r²SCAN run on NpO4Tl2 in I4/mmm finished: theoretical least direct gap = 1.55 eV
HSE run on SnSi2P3 in P4/m finished: theoretical least direct gap = 1.75 eV
HSE run on Ag6Re2O8TeSe in P21 finished: theoretical least direct gap = 2.04 eV, theoretical band gap with spin-orbit coupling = 1.82 eV
HSE run on PKU-5 (Al4B6O15) finished: theoretical least direct gap = 7.94 eV